Calculated properties

When Cd3AsClI2 in Pm is calculated with MACE-MPA-0 (machine-learned potential), the frequency of the lowest Γ-point optical mode (negative values denote imaginary frequencies) is 26.81 cm^-1.
When NbCuNi6 in Cmmm (at 4 GPa) is calculated with PBEsol, the frequency of the lowest Γ-point optical mode (negative values denote imaginary frequencies) is 97.42 cm^-1.
We ran GFN1-xTB (tight binding) on Al6As5Sb in P3m1 and found that its frequency of the lowest Γ-point optical mode (negative values denote imaginary frequencies) is -31.54 cm^-1.
When CsZnP in P63/mmc is calculated with MACE-MPA-0 (machine-learned potential), the frequency of the lowest Γ-point optical mode (negative values denote imaginary frequencies) is 40.76 cm^-1.
When Ni3InSnSe2 in R-3m is calculated with PBEsol, the frequency of the lowest Γ-point optical mode (negative values denote imaginary frequencies) is 84.50 cm^-1, the phonon-limited in-plane resistivity ρab at room temperature is 29.97 μΩ-cm, the phonon-limited resistivity along the c axis at room temperature is 67.89 μΩ-cm, the λe-ph is 0.417 and the electron mean free path λ (300 K) is 4.731 nm.
When Ti2W3C2N3 in P-6m2 is calculated with MACE-MPA-0 (machine-learned potential), the frequency of the lowest Γ-point optical mode (negative values denote imaginary frequencies) is 51.78 cm^-1.
When HfSe2Cl2 in P-1 is calculated with rVV10, the frequency of the lowest Γ-point optical mode (negative values denote imaginary frequencies) is 64.59 cm^-1.
When Cs2Ac2SeS3 in Pm ([100] axis strained uniaxially by -0.8%) is calculated with PBEsol, the frequency of the lowest Γ-point optical mode (negative values denote imaginary frequencies) is 40.87 cm^-1, the relative permittivity εr (electronic contribution, averaged over directions) is 4.768 and the directionally averaged long-wavelength refractive index is 2.183.
When PtCu2 in P-3m1 is calculated with vdW-DF-C09, the frequency of the lowest Γ-point optical mode (negative values denote imaginary frequencies) is 88.03 cm^-1.
We ran HSE06 on Sc3Se2S in Immm ([001] axis strained uniaxially by -1%) and found that its frequency of the lowest Γ-point optical mode (negative values denote imaginary frequencies) is 93.90 cm^-1.
When WRu2Zn in Fm-3m is calculated with vdW-DF3-opt1, the frequency of the lowest Γ-point optical mode (negative values denote imaginary frequencies) is 134.9 cm^-1.
We ran PBEsol on A-type yttrium oxide (biaxial ε∥ = +2.4%, (0001) plane) and found that its frequency of the lowest Γ-point optical mode (negative values denote imaginary frequencies) is 140.1 cm^-1, its relative permittivity εr (electronic contribution, averaged over directions) is 4.532, its directionally averaged long-wavelength refractive index is 2.129 and its signed birefringence (nε − nω) is -0.018. Experimentally, unstrained Y2O3 (Ia-3) has an electronic permittivity of 3.7 (square of refractive index) and a refractive index of 1.859 (at 4000 nm, 295 K).